DFT results

Si(001)-(2×1) with all other surface sites capped by H, reaction SiH2I2(g) → SiH2I* + I* (dissociative adsorption) at neighbouring atoms of two dimers in one row (bare Si and bare Si), A = 2.36 nm² per surface cell; r2SCAN+rVV10; R(Si-Si) in the transition-state geometry, new bond: 3.37 angstrom; TS distance between the I and Si atoms that become bonded: 2.73 angstrom; d(Si–I) at the TS (bond cleaved): 2.56 angstrom; lower bound on the imaginary vibrational wavenumber of the transition state: 76 cm⁻¹